Calculated properties

r2SCAN-D4//ωB97X-D3(BJ) (ωB97X-V for some structures) predicts that the gas-phase ligand exchange Mo((CH3)3CN)2(N(CH3)2)2 + AlH3 → MoH((CH3)3CN)2(N(CH3)2) + AlH2(N(CH3)2) (remark: not checked against measurements) has a transition-state enthalpy at 298 K (relative to the separated reactants, singlet path, step 2 of 2) of -113.6 kJ/mol.
transition-state theory on PBEsol with r2SCAN+rVV10's prefactor gives a Pb adatom on bare InP(110) (remark: the same calculation in r2SCAN+rVV10 missed its lab check on barriers) a rate per path of hopping in the easiest direction (25 °C) of 17000 s⁻¹, a rate per path of hopping in the easiest direction (100 °C) of 660000 s⁻¹, a rate per path of hopping in the easiest direction (250 °C) of 4.4e+07 s⁻¹ and a rate per path of hopping in the easiest direction (400 °C) of 4.4e+08 s⁻¹.
HSE06 on r2SCAN+rVV10 geometries gives Pca2₁ ZrO2 with Sc on 12.5% and Mo on 6.25% of the cation sites (fully relaxed Zr26Sc4Mo2O64 supercell, one special quasi-random structure) (remark: not checked against measurements) a computed band gap (counting any defect levels) of 3.06 eV.
HSE06 hybrid DFT predicts that an O vacancy near the interface of Al2O3/SiO2 on the Si(001) substrate (0.9 Å from the lower Si(001) interface (interface 4) into the amorphous SiO2, bonded to 2 Si atoms) (remark: one site in one model; this method missed its lab check) has an isotropic Si-29 hyperfine coupling of the atom with the most spin (charge state +1) of -455.8 MHz.
r2SCAN meta-GGA gives wurtzite ZnO with Na on 8.33% of the cation sites and compensating vacancies on 4.17% of the O sites (stress-free, one quasi-random Zn44Na4O46 cell) (remark: not checked against measurements) a longitudinal sound speed along c at open circuit of 6.02 km/s.
RPBE//r2SCAN+rVV10 gives the ligand transfer F* + Hacac → acac* + HF, which hands acac to a top Sc atom (originally bonded to 6 F) on ScF3(100) surface at a six-coordinate site (simulation cell with a 1.62 nm² cross-section parallel to the surface) (remark: r2SCAN+rVV10 missed its lab check on barriers; a higher saddle may lie on the way; a lower path may exist; the barrier may be largely the molecule's release from another site; the saddle covers only part of the step) an activation barrier (from the adsorbed state) of 1.18 eV, a transition-state energy (relative to the separated reactants) of 0.45 eV and a reverse barrier (from the adsorbed products) of 0.39 eV.
HSE06 hybrid DFT gives an interstitial H atom near the interface of an Al2O3 layer on Ge(001) (depth 7.0 Å into Ge measured from interface 2, the lower Ge(001) face facing Al2O3, 2 Ge bonding partners at charge +1, 1 Ge at charge -1) (remark: one site in one model; a metastable level; this method missed its lab check) a vertical level above valence band of Ge (charge 0 to +1) of 0.48 eV, a relaxation energy after the vertical transition (charge 0 to +1) of 0.07 eV and a mass-weighted displacement ΔQ between the charge states (+1/0) of 1.8 amu^½ Å.
LAK on r2SCAN geometries predicts that a Zn atom (bonded to 4 O at 1.91 to 2.06 Å) in amorphous Ga-Zn oxide (Ga:Zn = 1:5) (defect-free, quenched sample 5) (remark: such values missed their lab check; a learned potential made the glass) has a quadrupole coupling C_Q of ⁶⁷Zn of -21.8 MHz.
harmonic transition-state theory on r2SCAN+rVV10//rev-vdW-DF2 predicts that the surface reaction HfCl4* + SiCl3* → HfCl3* + SiCl4* on the Si-terminated HfSi(210) surface (axes b < c < a) (remark: the same calculation in rev-vdW-DF2 missed its lab check on barriers; further bonds break past the saddle) has a log10 of the forward rate constant in s⁻¹ (200 °C, per site at unit coverages) of -9.6, a log10 of the forward rate constant in s⁻¹ (300 °C, per site at unit coverages) of -5.4, a log10 of the forward rate constant in s⁻¹ (400 °C, per site at unit coverages) of -2.5 and a log10 of the backward rate constant in s⁻¹ (300 °C, per site at unit coverages) of 13.1.
r2SCAN meta-GGA gives the Ni–vacancy pair moving on the Be sublattice in bromellite (beryllium oxide) (path: the lowest for long-range travel within one plane, charge -2) (remark: not checked against measurements) a migration barrier of 1.81 eV.
rev-vdW-DF2 predicts that Al(CH3)3 adsorbed on Al-terminated RuAl(100) precovered with 1.9 chd per nm² (1.61 nm² cell, chd: 1,3-cyclohexadiene) (remark: this method missed its lab check on clean surfaces) has an adsorption energy (negative if bound) of -1.54 eV.
RPBE on r2SCAN+rVV10 geometries gives a w-Al0.67Sc0.33N(0001) capacitor (Pt(111) electrodes, shorted, V = 0) (8 cation planes, ordered alloy with zigzag minority-cation chains, fcc Pt in-plane strained to the film, abrupt interfaces and one domain, metal atoms of the top electrode's first plane replaced by Ta, polarization pointing into the film from the top interface) (remark: not checked against measurements; an electrode reconstructed) a shift of the top interface's electron barrier from the unmodified interface's of -0.98 eV.
HSE06 on r2SCAN geometries predicts that a Ga atom (neighbours O at 1.83, 1.84 and 1.90 Å; nearest metal Ga at 3.17 Å; 1.62 Å from the defect) with the most spin in its sphere at an O vacancy (charge +1; the missing O was bonded to 1 In and 2 Ga; nearest metals Ga at 1.6 Å, In at 2.1 Å, Ga at 2.8 Å, In at 3.4 Å and Ga at 3.5 Å) in amorphous indium-gallium oxide (1:1 In:Ga) (remark: not checked against measurements; a learned potential made the glass; this method's Ga and In couplings were 30 to 70% too small in two measured radicals; the isotropic part lacks core polarization) has an isotropic ⁶⁹Ga hyperfine coupling of 1399 MHz, a principal ⁶⁹Ga hyperfine value (smallest in size) of 1335 MHz, a principal ⁶⁹Ga hyperfine value (middle in size) of 1340 MHz and a principal ⁶⁹Ga hyperfine value (largest in size) of 1521 MHz.
DFT (PBEsol) predicts that O diffusion along the coincident-site Ir(111)/Al2O3(0001) heterointerface (Al-terminated α-Al2O3) (surface cell ratio 3:1, misorientation 30°, ε1 = -1.1% and ε2 = -1.1% in Al2O3) (remark: the same calculation in r2SCAN missed its lab check; an idealized interface; the cell's two interfaces act on each other across the thin layer) has an energy of the substitutional O above the most stable state of O there of 0.20 eV and an energy of the interstitial O above the most stable state of O there of 0.00 eV.
r2SCAN+rVV10 predicts that the ligand transfer Cl* + Hacnac → acnac* + HCl (acnac = 4-iminopent-2-en-2-olate), which hands acnac to a top Cu atom (originally bonded to 3 Cl) on CuCl(110) slab (simulation cell with a 1.60 nm² cross-section parallel to the surface) (remark: not checked against measurements; the whole slab distorted, so it may not be the real surface) has a reaction energy (from the separated reactants to the separated products, in the surface's lowest form found) of 0.32 eV.
ωB97M(2) with measured sublimation enthalpies predicts that the reaction Ru(C2H5)Cp(CO)2(g) + 14 H2O(g) → Ru(s) + 7 CO2(g) + 2 CO(g) + 19 H2(g) (remark: the same calculation in ωB97M-V missed its lab check) has a reaction enthalpy at 298 K of 6.79 eV.
HSE06 on r2SCAN geometries gives an In atom (bonded to 5 O; 3.37 Å from the defect) at an O vacancy holding two H (charge 0; as two H on metals; the missing O was bonded to 2 In and 2 Ga; nearest metals Ga at 2.2 Å, In at 2.3 Å, In at 2.4 Å, Ga at 2.5 Å and In at 3.4 Å) in amorphous In-Ga-Zn oxide (In:Ga:Zn = 2:3:1) (remark: such values missed their lab check, which had only other elements; a learned potential made the glass) a quadrupole coupling C_Q of ¹¹⁵In of 249 MHz.
ωB97M-V//ωB97X-D3(BJ) predicts that the homogeneous gas reaction of Co(CH2CHCH2)(CO)2 with N2O yielding CoO(CH2CHCH2)(CO)2 and N2 by transfer of an oxygen atom has a Eckart tunneling factor at the highest transition state (100 °C, triplet path) of 1.4, a Eckart tunneling factor at the highest transition state (200 °C, triplet path) of 1.2, a Eckart tunneling factor at the highest transition state (300 °C, triplet path) of 1.1 and a Eckart tunneling factor at the highest transition state (400 °C, triplet path) of 1.1.
r2SCAN meta-GGA gives an In atom (bonded to 5 O; 3.36 Å from the defect) at an O vacancy with one H 2.8 Å away (charge -1; as H on metal; the missing O was bonded to 3 In; the metals nearest to the vacant site are In at 1.5 Å, In at 1.9 Å, In at 2.3 Å, In at 2.8 Å and In at 3.4 Å) in amorphous indium-zinc oxide (5:1 In:Zn) (remark: such values missed their lab check, which had only other elements; a learned potential made the glass; metals trap two of the electrons, and in HSE06 such forms are almost never as stable as charge +1; the sign means little, as η is near 1) a quadrupole coupling C_Q of ¹¹⁵In of 102 MHz and a field-gradient asymmetry η of 0.95.
RPBE predicts that the ZrN(100)-supported Zn_3 cluster (bare support) (best structure from the search, no reaction with the substrate) (remark: the same calculation in r2SCAN+rVV10 missed its lab check; the program warned about an electronic state) has an energy to detach one atom as an isolated adatom of 0.32 eV.
DD-RSH-CAM gives C on Zn's site in MgZn7Se8 (space group F-43m) (an ordered alloy, on the 24g site with 4 Se neighbours at a mean 2.46 Å) a transition level above valence band (+2/+1) of 1.20 eV, a transition level below conduction band (+2/+1) of 2.00 eV, a transition level above valence band (+1/0) of 1.88 eV, a transition level below conduction band (+1/0) of 1.32 eV, a transition level above valence band (0/-1) of 2.33 eV and a transition level below conduction band (0/-1) of 0.88 eV.
r2SCAN meta-GGA gives Ir in solid solution in Ta (tantalum) (space group #136) (remark: this method missed its lab check) an equilibrium activation energy of diffusion as an interstitial, from its most stable site of 4.54 eV.
rev-vdW-DF2//r2SCAN+rVV10 gives the ligand transfer F* + Sn(acac)2 → acac* + SnF(acac), which hands acac to the added Hf atom (originally bonded to 6 F) on HfF4 (100) with one HfF4 unit added (simulation cell with a 1.52 nm² cross-section parallel to the surface) (remark: r2SCAN+rVV10 missed its lab check on barriers; a lower path may exist; a more strongly bound state lies off this path) an overall barrier (largest rise from any state to a later one, desorption included) of 1.22 eV.
r2SCAN ΔSCF on r2SCAN+rVV10 geometries gives a Si atom (in C3H9Si; bonded to 3 C, and to O of the surface) of reacted SiMe3Cl (split into C3H9Si (on O) and Cl (on Al)) on hydroxylated α-Al2O3(1-102), with 4.1 terminal OH and 4.1 bridging OH per nm² (coverage 0.82 per nm²) (remark: its lab check passed, but had no case like this; other products may be lower) a core-level Si 2p3/2 binding energy (from the vacuum level of the adsorbate-free surface, calibrated to one measured line) of 106.32 eV.